* InGa₂N₂As in P3m1, neutral As_In center (site 1 of 2), calculated in a cell of 48 atoms: r²SCAN+D4 largest local spin magnetic moment μ_spin 0.000 μB
* H₆CdI₂C₂N₂O₂ in P1̄: HSE06+D3(BJ) theoretical largest spacing between adjacent energy levels near the Fermi level 4.026 eV, theoretical energy gap between occupied and unoccupied states 4.026 eV
* Ti₇Ni₆ in R3̄m, (101̄1) surface plane, 4.1 Å thin film: MEAM (force field) specific surface energy 2.8 J m⁻²
* Mn₂FeAl₃ in P4/mmm, (110) surface plane, 4.0 Å thin film: vdW-DF DOS within ~0.2 eV of E_F 0.722 states/eV per atom, spin polarization near E_F -1.94 %, largest local spin magnetic moment μ_spin 2.921 μB
* Au₇Cu₂ in P6̄2m, (101̄0) surface plane, 20.0 Å thin film: HSE06 hybrid DFT (remark: doubtful) workfunction 5.0 eV
* Ca₃PtAl₃Sn₂ in P6̄2m, (101̄0) surface plane, 18.8 Å thin film: HSE06 hybrid DFT workfunction 3.4 eV
* Zr₄BN₃ in Pm3̄m, neutral V_N center, 32-site supercell, all Δμ = 0 relative to the elemental phases: HSE06 hybrid DFT (remark: doubtful: it includes the strain energy of another functional's geometry) formation energy 3.4 eV
* Sr₂Cu in Pnma: HSE06 hybrid DFT (remark: doubtful: it includes the strain energy of another functional's geometry) formation enthalpy 0.0 eV/atom
* CoAs₂O₆ in P3̄1m, (112̄0) surface plane, 7.2 Å thin film: PBEsol+SOC (remark: not the ground state) magnetization M 0.3 μ_B/atom
* Sn₇Ge₆Si₃ in P3m1: HISS DOS within ~0.4 eV of E_F 0.083 states/eV per atom
* 2H-silicon carbide, Au_Si center, 2.78% Au substitution: r2SCAN meta-GGA largest local spin magnetic moment μ_spin 0.429 μB
* CsLuTe2 in R-3m: DFT (PBEsol) electron effective mass 0.39 mₑ
* Hg₂Zn₃S₅ in Imm2, (100) surface plane, 7.8 Å thin film: r²SCAN+rVV10 ionization potential (IP) 6.1 eV
* zirconium(IV) nitride (Zr₃N₄) in R3̄m, neutral V_Zr center (6-fold site), calculated in a cell of 28 atoms: DD-RSH-CAM theoretical energy gap between occupied and unoccupied states 0.000 eV, largest local spin magnetic moment μ_spin 0.304 μB
* CaAuAgIn in F4̄3m, neutral V_Ca center, 32-site supercell, all Δμ = 0 relative to the elemental phases: r²SCAN+SOC (remark: doubtful: it includes the strain energy of another functional's geometry) formation energy 0.7 eV
* Cs₂PbBrI₃ in Immm, (001) surface plane, 9.5 Å thin film: HSE06 hybrid DFT specific surface energy 0.1 J m⁻²
* Mg2GeSiN4 in Pmn21, In substituting for Si, 1 in 4: r2SCAN meta-GGA unit-cell edge length a 6.203 Å, lattice parameter b 5.774 Å, unit-cell parameter c 5.170 Å, mean dopant-site bond length (CN = 4) 2.116 Å, relative variation of the volume per atom 4.121 %
* RbO₄Br in Pnma: MGGAC electron effective mass 0.81 mₑ
* Pd₂AuGa₂ in P4/mbm, Cd_Au center, sublattice concentration 1/6: r2SCAN meta-GGA ΔE_sub -0.2 eV
* tetragonal SrTiO3 in I4/mcm, Br substituting for O (6-fold site), 1 in 24: MS0 (remark: doubtful: it includes the strain energy of another functional's geometry) ΔE_sub 5.9 eV
* Tl₃TaS₄ in I4̄3m, Pb_Tl center, sublattice concentration 1/12: HSE06 hybrid DFT theoretical largest spacing between adjacent energy levels near the Fermi level 2.898 eV, theoretical energy gap between occupied and unoccupied states 0.000 eV [expt.: undoped Tl3TaS4 (I-43m): band gap 2.6 eV]
* Au₃Ag in P6₃/mmc, neutral V_Ag center, silver-rich, 24 atoms/cell: HSE06 hybrid DFT (remark: doubtful: it includes the strain energy of another functional's geometry) formation energy 0.9 eV
* V2Al in I4/mmm: DFT (PBEsol) V/N 14 A^3/atom
* CdAl₄P₄Se in R3m, neutral V_P center (site 2 of 4), calculated in a cell of 40 atoms: r2SCAN meta-GGA average displacement of first-nearest-neighbor atoms away from the defect site -0.139 Å, maximum change in position of a host atom 0.339 Å